First-principles data

Crystal, Symmetry, System, Method, Remark, Result
an interstitial O2 molecule in amorphous In-Ga-Zn oxide (In:Ga:Zn = 4:2:3), -, "at a site beside a void where it rests at charge 0 as a triplet O2 molecule, with O bonded to no metal, and O bonded to no metal", DD-PBE0, "a learned potential made the glass; not checked against measurements, and a related check on crystals missed; one site in one model", trap depth Ec − Et (0/-2) 1.13 eV; trap depth Ec − Et (0/-1) 1.41 eV; trap depth Ec − Et (-1/-2) 0.84 eV
C, Fd-3m, "Zr on C's site, with the pure elements as reservoirs", HSE06, not converged with the cell's size; a hybrid suits this metal reservoir poorly; not checked against measurements, formation energy ΔEf with the Fermi level at the center of the bandgap 13.41 eV; preferred defect charge q with the electron chemical potential at mid-gap 0.00 e; formation energy at the VBM for charge state +1 12.94 eV; formation energy at the VBM for charge state 0 13.41 eV; formation energy at the VBM for charge state -1 18.20 eV
InN, "P63mc, no. 186", "threading screw (c-type) dislocation, Burgers vector [0001], line along [0001], core structure: double 6 ring, with its middle columns unbonded, dipole array with cores 21 Å apart", LAK on r2SCAN geometries, "not checked against measurements; the cell has little or no gap, so it may not be converged", E_core + Eel per unit length of dislocation 2.785 eV/Å
Co, "Fm-3m, no. 225", "free-standing 0.4 nm thick (111) film, conduction along [10-1] at 300 K, 2 atomic planes thick", r2SCAN on rescaled PBEsol geometries, not checked against measurements, ballistic conductance per unit width G/W 5.62 G₀/nm; ballistic Landauer conductance per cross-sectional area G/A 1.07 ×10¹⁵ S/m²; area-normalized ballistic conductance relative to bulk 0.827; conductivity relative to bulk at the same constant relaxation time 0.864; majority-spin fraction of the ballistic conductance 56 %
(101) surface of α-cristobalite SiO2 with a single-silanol density of 4.9 nm⁻², -, "etch step (*O)2(*S)SiF + HF(g) + HF(g) → (*O)2SiF2 + *SH + HF(g) (HF breaking the Si-S back bond, with a second HF as the proton's relay; S in place of one of the site's O neighbours), computational cell spanning 1.63 nm² in the surface plane", r2SCAN+rVV10, this method missed its lab check on barriers, Ea (from the adsorbed state) 1.25 eV; transition-state energy relative to the separated reactants 0.10 eV; activation energy of the reverse reaction starting from the adsorbed products 0.61 eV
3C-SiC, -, "Si monovacancy (VSi), 3C polytype, charge -1, spin 3/2, about Td symmetry, nucleus: Si with 4 C at 1.83 to 1.91 Å, 1.83 Å from the atom with the most spin, mean of 12 alike", DD-PBE0 on HSE06 geometries, the isotropic part lacks core polarization, Si-29 contact hyperfine constant 7.91 MHz; ²⁹Si anisotropic HFCC A_aniso (A∥ = A_iso + 2A_aniso) -0.20 MHz
the reaction cyclo[CH2CH2CH2CH2CH2]* → cyclo[CH2CH2CH2CH2CH]* + H* on W(110), -, -, harmonic transition-state theory on RPBE//rev-vdW-DF2, "the reactant is unbound in this method, so this means little", log₁₀ of the forward rate constant kf (s⁻¹) at 200 °C 5.7; log₁₀ of the forward rate constant kf (s⁻¹) at 300 °C 6.8; log₁₀ of the forward rate constant kf (s⁻¹) at 400 °C 7.7
beta-Si3N4, -, "Si monovacancy (VSi), charge -3, spin 1/2, about Cs symmetry, nucleus: N with 2 Si at 1.66 Å, 2.64 Å from the atom with the most spin", DD-PBE0 on HSE06 geometries, -, ¹⁴N Fermi contact hyperfine constant 41.1 MHz; ¹⁴N dipolar HFCC A_dip (A∥ = A_iso + 2A_dip) 6.66 MHz; ¹⁴N nuclear quadrupole coupling constant -1.79 MHz; spin density integrated over the atom's Voronoi cell 0.136 electrons
bare (0001)-oriented α-Al2O3 substrate, -, "ordered monolayer of the alcohol C4H10O (R-OH → RO* + H*, R = butyl, H* on a surface anion), 5.11 molecules/nm², 1 per cell", r2SCAN+rVV10 on rev-vdW-DF2 geometries, this kind of calculation missed its lab check; such changes were mostly too negative, "change in work function after coating, taken as the vacuum-level step with band bending neglected 1.45 eV"
the gas-phase reaction PEt2 → PEt + Et, -, -, PBE0-D3(BJ), -, P-C bond length to the leaving ligand in the reactant 1.847 Å; total WMBO to the leaving ligand 1.00; relaxed force constant (1/compliance constant) of the scissile bond 274 N/m; total Bader charge of the departing ligand in the reactant complex -0.48 e; unrelaxed electronic dissociation energy 319 kJ mol⁻¹
"bare (010) surface of NiSi (space group Pnma, b < a and b < c)", -, "N atom (bonded to 2 C and Si; one of 2 alike) of intact adsorbed SiH(NMe2)3, θ = 0.89 nm⁻²", r2SCAN+rVV10, "the thin slab distorts; the surface is metastable, as it has a lower form; at best metastable, as a reacted form is lower", nitrogen–carbon bond length 1.45 Å; nitrogen–silicon bond length 1.72 Å; height above the topmost non-hydrogen atom of the adsorbate-free surface 3.4 Å
clean GaAs(110) surface, -, "reaction N (adatom) + As (top layer) → N (top layer) + As (adatom) (an adatom's exchange into the top layer), cell cross-section 1.35 nm² parallel to the surface", RPBE//r2SCAN+rVV10, not checked against measurements, reaction energy (ΔE_rxn) -0.71 eV